{"compound": "orthorhombic gallium aluminum nitride (GaAl2N3)", "space_group": "Cmc21", "system": "neutral antisite aluminum on the gallium sublattice, 48-atom cell, μi = μi(pure element)", "method": "optB88-vdW", "remark": "doubtful: it includes the strain energy of another functional's geometry", "formation energy [eV]": -2.23}